Computed values

Hf$_2$Ti$_3$MoSi$_4$ in Pm was studied in SCAN (remark: doubtful: it includes the strain energy of another functional's geometry), where its mixing energy relative to Hf$_5$MoSi$_4$ and Ti$_5$MoSi$_4$ in the P4/m structure equals 32.28 meV per atom.